Simulation summary

Q: What does the RPA on the volume (on r2SCAN's orbitals) give for ZnCd₂Se₃ in #44?
A: The equilibrium volume V_0 within the random phase approximation (RPA) is 26.37 Å3/atom.

Task: estimate the r2SCAN+DMFT at 600 K with a fixed double counting, paramagnetic result for NiPt2 in Pnma.
Answer: DMFT spectral gap in the paramagnetic state 0.0 eV, largest equal-time local moment along one axis in DMFT 1.04 μ_B and largest persistent on-site moment along one axis in the paramagnetic DMFT solution 0.34 μ_B

Q: What does DFT-r2SCAN give for CuZr₅Sb₃ in #193?
A: The ρ_calc is 7.85 g/cm³, the E_compound − E_competing phases is -60 meV/atom, the cohesive energy per atom is 5.20 eV atom⁻¹ and the Fermi-level density of states is 0.48 per eV per atom.

Q: What does DFT-r2SCAN give for a V₃Ti₂C₄(31-2) slab in #12?
A: The WF is 4.03 eV.

Task: estimate the r2SCAN+rVV10 result for MgHgTe2 in I-42d.
Answer: ρ_calc 5.86 g/cm³, E_compound − E_competing phases 15 meV/atom and cohesive energy per atom 2.47 eV atom⁻¹

Q: What does DFT-r2SCAN give for AgAlTeSe in I212121?
A: The modulus of rigidity (G) is 17 GPa and the elastic modulus (E) is 46 GPa.

Task: estimate the DFT-r2SCAN result for OsMn in #187.
Answer: volume per atom 13.7 Å3/atom

Task: estimate the DFT-HSE06 result for CdBaS₂ in #62.
Answer: calculated E_g (direct) 2.66 eV

Task: estimate the DFT-HSE06 result for Au4Sb2O5 in Pnna.
Answer: calculated E_g (direct) 2.43 eV

Task: estimate the HSE06 with spin-orbit coupling result for bismuth antimonide in #160.
Answer: calculated VBM–CBM gap 0.00 eV

Q: What does PBEsol+DMFT at 600 K with a fixed double counting give for Ni₂FeB in #62?
A: The magnetic-ion contribution to the states at the poorer edge of the DMFT gap (0 if there is no gap or a wide band sets it) is 0.00 % and the mean long-time local moment on iron in dynamical mean-field theory is 1.95 μ_B.

Task: estimate the PBEsol+DMFT at 600 K with a fixed double counting, paramagnetic result for Nb₃CoS₆ in #182.
Answer: DMFT spectral gap in the paramagnetic state 0.0 eV, correlation-induced mass enhancement calculated with DMFT 2.86, linear specific-heat coefficient γ (DMFT, per f.u.) 53.1 mJ/(mol K²), largest equal-time local moment along one axis in DMFT 1.81 μ_B and largest persistent on-site moment along one axis in the paramagnetic DMFT solution 1.43 μ_B
As measured, it has a band gap of 0 eV (metallic, no gap).